elementary step SiH2N(C(CH3)(NCH3))(CH3)* → SiHN(C(CH3)(NCH3))(CH3)* + H* on the (10-15) surface of ruthenium by optB88-vdW//rev-vdW-DF2 (remark: not checked against measurements) -> ΔrE for separately adsorbed species -0.58 eV
CHNH* → HCN* + H* on Cu(111) by RPBE//rev-vdW-DF2 (remark: not checked against measurements) -> ΔrE for separately adsorbed species 0.12 eV
CO2* → CO* + O* on Mo(321) by optB88-vdW//rev-vdW-DF2 (remark: not checked against measurements) -> ΔrE for separately adsorbed species -1.20 eV
unpassivated Rh(111) surface, reaction Br* + H* → HBr (ligand's removal by adsorbed hydrogen; following HBr → Br* + H*), surface cell area 0.99 nm² by RPBE//r2SCAN+rVV10 (remark: not checked against measurements; its electronic state is in doubt; r2SCAN+rVV10's magnetism here may be an artefact) -> ΔE_rxn (separated products) 1.46 eV
a-Si3N4 with 4.3 NH2/nm² and 4.3 NH/nm², reaction N-H* + HfCp2Me2 → N-Hf(C5H5)Me2* + CpH (HfCp2Me2 = bis(cyclopentadienyl)dimethylhafnium), 1.16 nm² surface unit cell by rev-vdW-DF2//r2SCAN+rVV10 (remark: not checked against measurements; its edge-sharing tetrahedra may be unusually reactive; one patch of a glass that a learned potential made; the slab has a lower form) -> reaction energy before product desorption, relative to the separated reactants 0.23 eV, energy of the separated products relative to the separated reactants 0.45 eV, desorption energy of the gaseous by-product 0.22 eV
Si(100) (2×1) reconstructed surface with every dimer atom capped by one H, reaction PH2(tBu) → PH(tBu)* + H* (opening one of the surface's Si-Si bonds; PH2(tBu) = (tert-butyl)phosphine), 1.18 nm² surface unit cell by r2SCAN+rVV10 (remark: not checked against measurements) -> reaction energy before product desorption, relative to the separated reactants -0.50 eV
bare (-111) surface of monoclinic HfO2, etch step *HfCl + HCl(g) → *HfCl-Cl + H (on 1 O) (HCl splitting its H-Cl bond; once the site has reacted with 1 HCl), surface unit cell of 1.31 nm² by r2SCAN+rVV10 (remark: not checked against measurements; other bonds change too; the product isn't quite the equation's) -> energy of reaction, separated reactants to product -1.05 eV
pristine (0001) facet of α-Al2O3, etch step *OH + *OH → *O + H2O(g) (H2O forming from OH and a neighbouring OH; once the site has reacted with 2 HBr), 1.37 nm² supercell by r2SCAN+rVV10 (remark: not checked against measurements; the initial surface may have a lower form) -> ΔE_rxn (to separated products) 2.92 eV